* Ga at the Σ11 (332)[1-10] symmetric tilt grain boundary in bcc Mo, substituting for Mo 2.5 Å from the boundary plane, one solute atom per 0.93 nm²: r2SCAN (remark: this method missed its lab check) segregation energy from a substitutional site in bulk Mo (negative if bound) -0.20 eV